Calculated properties

[a learned potential (on structures that it relaxed and DFT didn't)] pyrochlore In₂O₇Si₂, ion: Cu, by: interstitial, directions: 1 (remark: here with no correction for the supercell's size): MLIP migration barrier of interstitial Cu along the lowest-energy path = 1.44 eV
[a learned potential (on structures that it relaxed and DFT didn't)] Ca2Mo3O8 in R-3m, ion: Cu, by: interstitial, directions: 1: MLIP migration barrier of interstitial Cu along the lowest-energy path = 3.02 eV
[a learned potential (on structures that it relaxed and DFT didn't)] Mg₇Ni₄V₄O₁₇ (magnesium nickel vanadium oxide) in P1̄, ion: Cu, by: interstitial, directions: 1: MLIP migration barrier of interstitial Cu along the lowest-energy path = 3.31 eV
[a learned potential (on structures that it relaxed and DFT didn't)] LiO₄SiTi in Pnma, ion: Cu, by: interstitial, directions: 1: MLIP migration barrier of interstitial Cu along the lowest-energy path = 1.91 eV